DFT results

TiTa2Re2 in I4/mmm | DFT-PBEsol | mass per unit volume 16.47 g/cm^3 | energy above the convex hull of competing phases -8 meV per atom | density of states at the Fermi energy 0.47 per eV per atom
Ca$_{2}$YCu$_{2}$Si$_{2}$S in R$\bar{3}$m, no. 166 | DFT (r2SCAN) | mass per unit volume 3.92 g/cm^3 | energy above the convex hull of competing phases 8 meV per atom | cohesive energy of the solid 4.60 eV atom⁻¹ | density of states at the Fermi energy 0.17 per eV per atom
TiSnO$_{3}$ in R3m, no. 160 | DFT (r2SCAN) | mass per unit volume 5.64 g/cm^3 | energy above the convex hull of competing phases 113 meV per atom | cohesive energy of the solid 5.74 eV atom⁻¹
Zr$_{2}$OsPtSb$_{2}$ in P2$_{1}$/m, no. 11 | DFT (r2SCAN) | mass per unit volume 11.48 g/cm^3 | energy above the convex hull of competing phases 308 meV per atom | cohesive energy of the solid 5.67 eV atom⁻¹ | density of states at the Fermi energy 0.15 per eV per atom
Sr4Au2BiSb in P4/mmm | r2SCAN+rVV10 | mass per unit volume 7.32 g/cm^3 | cohesive energy of the solid 3.59 eV atom⁻¹
LiBa$_{2}$GaP$_{2}$S in I$\bar{4}$m2, no. 119 | DFT (r2SCAN) | mass per unit volume 4.54 g/cm^3 | energy above the convex hull of competing phases 62 meV per atom | cohesive energy of the solid 3.92 eV atom⁻¹
Nb5MoGa2 in P-4m2 | DFT (r2SCAN) | mass per unit volume 8.65 g/cm^3 | energy above the convex hull of competing phases 88 meV per atom | cohesive energy of the solid 5.66 eV atom⁻¹ | density of states at the Fermi energy 1.30 per eV per atom
ordered Mg$_{0.5}$Cd$_{0.5}$Se$_{0.25}$S$_{0.75}$ in R3m, no. 160 | DFT (r2SCAN) | mass per unit volume 3.75 g/cm^3 | energy above the convex hull of competing phases 33 meV per atom | cohesive energy of the solid 3.32 eV atom⁻¹
MnGe$_{2}$O$_{6}$ in P4$_{2}$/mnm, no. 136 | r2SCAN+U | mass per unit volume 5.87 g/cm^3 | energy above the convex hull of competing phases 0 meV per atom
Mg$_{4}$NiSb in Cmce, no. 64 | DFT (r2SCAN) | mass per unit volume 3.69 g/cm^3 | energy above the convex hull of competing phases 116 meV per atom | cohesive energy of the solid 2.50 eV atom⁻¹ | density of states at the Fermi energy 0.39 per eV per atom
pyrite-type NiSe$_{2}$ | DFT (r2SCAN) | mass per unit volume 6.55 g/cm^3 | energy above the convex hull of competing phases -36 meV per atom | cohesive energy of the solid 3.56 eV atom⁻¹; vs experimental value: density = 6.72 g/cm³ (pyrite, powder, 298 K, pycnometry)
NaCuO2 in C2/m | r2SCAN+rVV10 | mass per unit volume 4.43 g/cm^3 | energy above the convex hull of competing phases -87 meV per atom | cohesive energy of the solid 3.93 eV atom⁻¹
ordered Na$_{1.5}$Li$_{1.5}$Ge in P6$_{3}$/mcm, no. 193 | DFT (r2SCAN) | mass per unit volume 2.40 g/cm^3 | energy above the convex hull of competing phases 135 meV per atom | cohesive energy of the solid 2.09 eV atom⁻¹ | density of states at the Fermi energy 0.20 per eV per atom
YPtSe in P4/nmm | r2SCAN+rVV10 | mass per unit volume 9.46 g/cm^3 | energy above the convex hull of competing phases 116 meV per atom | cohesive energy of the solid 5.96 eV atom⁻¹ | density of states at the Fermi energy 0.23 per eV per atom
FeGa$_{3}$ in P4$_{2}$/mnm, no. 136 | DFT (r2SCAN) | mass per unit volume 7.08 g/cm^3 | cohesive energy of the solid 3.40 eV atom⁻¹
Tc$_{3}$O$_{8}$ in P4/mmm, no. 123 | DFT (r2SCAN) | mass per unit volume 4.34 g/cm^3 | energy above the convex hull of competing phases 161 meV per atom | cohesive energy of the solid 5.14 eV atom⁻¹ | density of states at the Fermi energy 0.27 per eV per atom